Calculated properties

Task: estimate the DFT-PBEsol result for the scandium tin germanide ScSn2Ge in Cmcm (remark: doubtful: the cell and its end members may not have kept one structure).
Answer: energy of mixing ΔE_mix (reference states: ScGe3 and ScSn3, both in space group P63/mmc) 4.102 meV/atom